Calculated properties

[PBEsol+DMFT] Ba4LaRu3O12 (R-3m, #166) (remark: not the ground state): largest lasting moment of a d shell in the paramagnet = 1.750 μB, largest instantaneous moment of a d shell = 2.217 μB
[PET-MAD-S 1.6 (machine-learned potential)] Au7Ag5 (C2/m), Zn substituting for Ag (next to 5 Ag and 7 Au), 1 in 15: substitution energy = -0.2 eV
[HSE06] La2PdGa10(101) slab (I4/mmm, #139), t_film = 4.3 Å: density of states within about 0.2 eV of the Fermi level = 0.334 states/eV per atom
[r2SCAN+D4] Ag2GaS3(010) slab (Cc, #9), t_film = 12.0 Å: surface energy = 0.6 J/m²
[r2SCAN+rVV10] BaOsCoO6 (P312, #149): calculated band gap = 0.6 eV
[PBEsol] La6Co2Ni(10-10) slab (P-31m, #162), t_film = 11.9 Å: surface energy = 1.0 J/m²
[PBEsol] ordered Ga2.5Al0.5N2P (R3, #146), B_Ga (next to 4 N), 1/10 substitution: substitution energy = 2.5 eV
[HSE06] Ir3Zn(100) slab (I4/mmm, #139), t_film = 5.7 Å (remark: doubtful: it includes the strain energy of another functional's geometry): surface energy = 2.8 J/m²